DFT results

We ran HSE06 on the (110) surface of RbLiZnO2 (C2/m) (12.7 Å film) and found that its ionization energy is 4.08 eV.
We ran BEEF-vdW on Hf6TiN7 (R-3) (remark: doubtful) and found that its density of states within about 0.4 eV of the Fermi level is 0.350 states/eV per atom.
We ran SevenNet-0 (machine-learned potential) on hexagonal Mg$_{3}$Pt$_{2}$PdGa$_{3}$ intermetallic (#189) (remark: doubtful: it relaxed to a cell whose proportions differ from the given one's by over 8%) and found that its shear modulus (Hill average) is 15.07 GPa, its Young's modulus (Hill average) is 42.55 GPa, its elastic constant C11 is 136.8 GPa, its elastic constant C12 is 99.73 GPa, its elastic constant C13 is 86.87 GPa and its elastic constant C33 is 72.59 GPa.
When a neutral W-site vacancy (site 1 of 2) in monoclinic W$_{4}$Mo$_{3}$ intermetallic (#12) (Mo-rich limit, 28-atom supercell) is calculated with r2SCAN+D3(BJ)+SOC (remark: doubtful: it includes the strain energy of another functional's geometry), the formation energy is 3.95 eV.